DFT-HSE06 gives a Zr atom (bonded to 6 O at 2.05 to 2.46 Å; 2.1 Å from the defect's centre; 3.6 Å into the orthorhombic Hf0.5Zr0.5O2 from the interface) at an O vacancy (charge -2; 1.8 Å into the orthorhombic Hf0.5Zr0.5O2 from the interface) in a stack of orthorhombic Hf0.5Zr0.5O2(100) on amorphous SiO2 (remark: one small model of the interface; the alloy is an ordered stand-in) a ground-state Zr partial charge from intrinsic atomic orbitals of 1.12 e.